DFT results

rev-vdW-DF2 run on Al-Cu compound AlCu (R-3m), (10-11) face, slab thickness = 4.8 Å (remark: doubtful: it includes the strain energy of another functional's geometry) finished: surface energy = 1.2 J/m²
optB86b-vdW run on In2GaAs3, (11-20) film, about 11 Å thick ({110} on the underlying cubic axes) finished: ionization potential = 5.0 eV
DFT-PBEsol run on chalcopyrite AgAlS2 (I-42d), Te-for-S substitution, site fraction 1/16 finished: calculated widest gap near the Fermi level = 1.566 eV, calculated gap between filled and empty levels = 1.566 eV [experimental value: undoped AgAlS2 (chalcopyrite, I-42d): band gap = 3.13 eV]
PET-OMat-S+D3(BJ) (machine-learned potential) run on Li4SO (P4/mmm) finished: volume = 11 Å³ per atom
DFT-PBE run on Sc-Ta-Mn-Co compound ScTaMnCo (P4mm) finished: density of states within about 0.2 eV of the Fermi level = 0.445 states/eV per atom, mean Fermi velocity = 2.774 10⁵ m/s
HSE06@PBE run on InAlPAs (R3m), neutral As-on-In antisite, 28-atom cell finished: calculated widest gap near the Fermi level = 1.085 eV, calculated gap between filled and empty levels = 1.085 eV
DFT-PBE run on nickel platinum oxide (NiPtO4) (P2/m), ultrathin sheet, N = 2 layers finished: electron affinity = 6.8 eV
DFT-PBE run on HfNF (Pmn2_1), (100) face, slab thickness = 5.0 Å finished: surface energy = 1.8 J/m²